DFT results

gas-phase reaction CrO2F2 → CrO2F + F by PBE0-D3(BJ) -> initial-state Cr-F bond length for the ligand that is lost 1.698 Å, cumulative Wiberg-Mayer bond order of the leaving ligand to the remaining fragment 0.73, inverse compliance constant of the breaking bond 506 N/m, atoms-in-molecules (AIM) charge on the leaving ligand in the reactant -0.55 e, electronic dissociation energy to frozen fragments 435 kJ mol⁻¹